DFT results

r2SCAN0 gives trigonal O6PbSb2 (space group P-31m, no. 162) (+1.5% (11-20) biaxial strain, out-of-plane dimension fixed) a calculated min. direct gap of 4.655 eV.

DFT-HSE06 gives monoclinic HgO3Si (space group C2/m, no. 12) a calculated min. direct gap of 1.824 eV.